Formula, Symmetry, System, Theory, Result
monoclinic C6ON4, "P2_1/c, monoclinic", -, r2SCAN+D4, heat of formation 0.6 eV atom⁻¹
HfNbInC, P63mc, (10-10) surface, DFT (r2SCAN), E_surf 1.8 J/m^2